First-principles data

* orthorhombic W7Zn(001) surface in Cmme: RPBE (remark: on (001), next to Zn) Ea(H2(g) dissociative adsorption, RPBE) 1.52 eV, ETS for H2 dissociation in RPBE 1.52 eV, RPBE energy of H2 fragments coadsorbed on neighboring sites 0.58 eV
* tetragonal TiPt2Cd(112) surface in I4/mmm: RPBE (remark: on (112), next to Ti) Ea(H2(g) dissociative adsorption, RPBE) 0.33 eV, ETS for H2 dissociation in RPBE 0.33 eV